Calculated properties

| Crystal | Symmetry | Case | Theory | Distance between the In-As neighbours that the load stretches most (at 12.5% tensile strain) [Å] | Distance between the In-As neighbours that the load stretches most (at 15% tensile strain) [Å] | Distance between the In-As neighbours that the load stretches most (at 17.5% tensile strain) [Å] | Distance between the In-As neighbours that the load stretches most (at 20% tensile strain) [Å] | Distance between the In-As neighbours that the load stretches most (at 21.2% tensile strain) [Å] | Distance between the In-As neighbours that the load stretches most (at 22.5% tensile strain) [Å] |
|---|---|---|---|---|---|---|---|---|---|
| InAs | F-43m | under [211] uniaxial tensile stress | r2SCAN meta-GGA | 2.820 | 2.874 | 2.936 | 3.017 | 3.058 | 3.130 |